Simulation summary

Hf2Co3Zn (space group No. 166) by r2SCAN meta-GGA → bare plasma frequency ω_pl 3.61 eV, rms Fermi velocity ⟨v_F²⟩^(1/2) 3.03 ×10⁵ m/s, ρ·λ 13.2 ×10⁻¹⁶ Ω m², ω_p,min 3.47 eV, maximum plasma frequency 3.86 eV, ρλ product along the best axis 11.7 ×10⁻¹⁶ Ω m²
EuTc2O8 (space group No. 164) by r²SCAN+rVV10 → bare plasma frequency ω_pl 0.51 eV, rms Fermi velocity ⟨v_F²⟩^(1/2) 0.96 ×10⁵ m/s, ρ·λ 270 ×10⁻¹⁶ Ω m², ω_p,min 0.40 eV, maximum plasma frequency 0.56 eV, ρλ product along the best axis 232 ×10⁻¹⁶ Ω m²
LaRuPN (space group No. 129) by r2SCAN meta-GGA → bare plasma frequency ω_pl 3.78 eV, rms Fermi velocity ⟨v_F²⟩^(1/2) 5.42 ×10⁵ m/s, ρ·λ 19.1 ×10⁻¹⁶ Ω m², ω_p,min 3.70 eV, maximum plasma frequency 3.81 eV, ρλ product along the best axis 18.2 ×10⁻¹⁶ Ω m²
DySnGe (space group No. 63) by r2SCAN meta-GGA → bare plasma frequency ω_pl 5.29 eV, rms Fermi velocity ⟨v_F²⟩^(1/2) 8.01 ×10⁵ m/s, ρ·λ 15.2 ×10⁻¹⁶ Ω m², ω_p,min 3.38 eV, maximum plasma frequency 6.61 eV, ρλ product along the best axis 10.4 ×10⁻¹⁶ Ω m²
Nb4Ge2CN (space group No. 164) by r2SCAN meta-GGA → bare plasma frequency ω_pl 4.62 eV, rms Fermi velocity ⟨v_F²⟩^(1/2) 5.81 ×10⁵ m/s, ρ·λ 14.3 ×10⁻¹⁶ Ω m², ω_p,min 4.50 eV, maximum plasma frequency 4.85 eV, ρλ product along the best axis 13.8 ×10⁻¹⁶ Ω m²
CrAuSn4 (space group No. 124) by r2SCAN meta-GGA → bare plasma frequency ω_pl 3.33 eV, rms Fermi velocity ⟨v_F²⟩^(1/2) 4.92 ×10⁵ m/s, ρ·λ 23.2 ×10⁻¹⁶ Ω m², ω_p,min 3.07 eV, maximum plasma frequency 3.79 eV, ρλ product along the best axis 18.3 ×10⁻¹⁶ Ω m²
Pd5Pt3 (space group No. 166) by r2SCAN meta-GGA → bare plasma frequency ω_pl 6.36 eV, rms Fermi velocity ⟨v_F²⟩^(1/2) 3.63 ×10⁵ m/s, ρ·λ 5.36 ×10⁻¹⁶ Ω m², ω_p,min 6.15 eV, maximum plasma frequency 6.46 eV, ρλ product along the best axis 5.22 ×10⁻¹⁶ Ω m²
KNi2S2 (space group No. 139) by r2SCAN meta-GGA → bare plasma frequency ω_pl 2.27 eV, rms Fermi velocity ⟨v_F²⟩^(1/2) 2.42 ×10⁵ m/s, ρ·λ 25.0 ×10⁻¹⁶ Ω m², ω_p,min 1.71 eV, maximum plasma frequency 2.50 eV, ρλ product along the best axis 20.7 ×10⁻¹⁶ Ω m²
BaSrCa2Pd (space group P4/mmm) by r2SCAN meta-GGA → bare plasma frequency ω_pl 2.88 eV, rms Fermi velocity ⟨v_F²⟩^(1/2) 4.59 ×10⁵ m/s, ρ·λ 28.7 ×10⁻¹⁶ Ω m², ω_p,min 2.87 eV, maximum plasma frequency 2.89 eV, ρλ product along the best axis 27.5 ×10⁻¹⁶ Ω m²
Y2Al3Si4 (space group No. 64) by r2SCAN meta-GGA → bare plasma frequency ω_pl 3.49 eV, rms Fermi velocity ⟨v_F²⟩^(1/2) 5.70 ×10⁵ m/s, ρ·λ 25.9 ×10⁻¹⁶ Ω m², ω_p,min 1.97 eV, maximum plasma frequency 4.71 eV, ρλ product along the best axis 17.3 ×10⁻¹⁶ Ω m²
La2AuSn (space group No. 38) by r2SCAN meta-GGA → bare plasma frequency ω_pl 2.45 eV, rms Fermi velocity ⟨v_F²⟩^(1/2) 2.93 ×10⁵ m/s, ρ·λ 26.6 ×10⁻¹⁶ Ω m², ω_p,min 1.85 eV, maximum plasma frequency 2.89 eV, ρλ product along the best axis 21.9 ×10⁻¹⁶ Ω m²
Ca3Rh6Ge5 (space group No. 59) by r2SCAN meta-GGA → bare plasma frequency ω_pl 2.97 eV, rms Fermi velocity ⟨v_F²⟩^(1/2) 4.29 ×10⁵ m/s, ρ·λ 25.3 ×10⁻¹⁶ Ω m², ω_p,min 1.60 eV, maximum plasma frequency 4.11 eV, ρλ product along the best axis 13.7 ×10⁻¹⁶ Ω m²
ZnGaAl14 (space group No. 38) by r2SCAN meta-GGA → bare plasma frequency ω_pl 9.62 eV, rms Fermi velocity ⟨v_F²⟩^(1/2) 12.9 ×10⁵ m/s, ρ·λ 7.15 ×10⁻¹⁶ Ω m², ω_p,min 9.31 eV, maximum plasma frequency 9.99 eV, ρλ product along the best axis 6.95 ×10⁻¹⁶ Ω m²
Ir4AgB3 (space group Pmmm) by r2SCAN meta-GGA → bare plasma frequency ω_pl 5.30 eV, rms Fermi velocity ⟨v_F²⟩^(1/2) 6.25 ×10⁵ m/s, ρ·λ 11.7 ×10⁻¹⁶ Ω m², ω_p,min 2.31 eV, maximum plasma frequency 6.64 eV, ρλ product along the best axis 7.60 ×10⁻¹⁶ Ω m²
Y2Ir4CuGe3 (space group P-4m2) by r2SCAN meta-GGA → bare plasma frequency ω_pl 3.53 eV, rms Fermi velocity ⟨v_F²⟩^(1/2) 4.00 ×10⁵ m/s, ρ·λ 17.3 ×10⁻¹⁶ Ω m², ω_p,min 2.47 eV, maximum plasma frequency 3.95 eV, ρλ product along the best axis 14.1 ×10⁻¹⁶ Ω m²
Mo2IrPd (space group No. 25) by r2SCAN meta-GGA → bare plasma frequency ω_pl 5.46 eV, rms Fermi velocity ⟨v_F²⟩^(1/2) 5.19 ×10⁵ m/s, ρ·λ 9.07 ×10⁻¹⁶ Ω m², ω_p,min 4.50 eV, maximum plasma frequency 6.52 eV, ρλ product along the best axis 6.70 ×10⁻¹⁶ Ω m²